First-principles data

When an O atom (in O2; bonded to O, and to C of the surface) of reacted O2 (turned into CH3O2 (with CH3 from the slab, on Si)) on α-cristobalite SiO2(101) surface with 4.9 Si-CH3 groups per nm² (0.61 nm⁻² coverage) is calculated with r²SCAN+rVV10 (remark: other products may be lower), the d_O-O is 1.47 Å, the oxygen–carbon bond distance to the surface is 1.41 Å and the z − z(top heavy atom of the adsorbate-free surface) is 0.1 Å.